With transition-state theory on rev-vdW-DF2//r²SCAN+rVV10 (no better than guessing on published processes), we obtain for the initial uptake of bis(ethylcyclopentadienyl)ruthenium with no inhibitor on bare Ru(0001) versus hydroxylated hexagonal La2O3(0001), with 10.0 OH per nm² (precursor at 10 Pa) (remark: this method missed its lab check on sticking probabilities; first steps on ideal surfaces, not a film's selectivity; the slab has a lower form; this approach missed its lab check on selectivity; uptake on Ru(0001) may be too high) an orders of magnitude by which uptake on Ru(0001) is faster than on La₂O₃ at 150 °C of 22.5, an orders of magnitude by which uptake on Ru(0001) is faster than on La₂O₃ at 250 °C of 19.3 and an orders of magnitude by which uptake on Ru(0001) is faster than on La₂O₃ at 350 °C of 17.0.